Calculated properties

1. hydroxylated (001) surface of monoclinic ZrO2 with 7.5 bridging OH groups per nm², surface Zr atom (bonded to 6 O, and to Cl of the adsorbate; 1.1 Å below the adsorbate-free surface's top heavy atom) beside the adsorbed product of the step O-H* + AlMe2Cl → O-AlMeCl* + CH4, 0.93 nm⁻² coverage: r2SCAN ΔSCF on r2SCAN+rVV10 geometries (remark: its lab check passed, but had no case like this; the product may have lower forms; less sure for a transition metal in a compound) core-level Zr 3d5/2 binding-energy shift (relative to the substrate's own line) 0.01 eV, initial-state part of the Zr 3d5/2 shift (relative to the substrate's own line) -0.13 eV, final-state (screening) part of the Zr 3d5/2 shift (relative to the substrate's own line) 0.14 eV
2. dried a-SiO2 slab with a free OH coverage of 1.4 nm⁻² and strained Si exposed at the surface, Zr atom (bonded to 4 N, and to O of the surface) of intact adsorbed Zr(NMe2)4, 0.69 nm⁻² coverage: r2SCAN ΔSCF on r2SCAN+rVV10 geometries (remark: not checked against measurements; one small patch, and a learned potential made the glass; the surface is metastable, as it has a lower form; less sure for a transition metal in a compound) core-level Zr 3d5/2 binding-energy shift (relative to Zr bonded to 4 N in gaseous Zr(NMe2)4) 1.96 eV, initial-state part of the Zr 3d5/2 shift (relative to Zr bonded to 4 N in gaseous Zr(NMe2)4) 2.56 eV, final-state (screening) part of the Zr 3d5/2 shift (relative to Zr bonded to 4 N in gaseous Zr(NMe2)4) -0.60 eV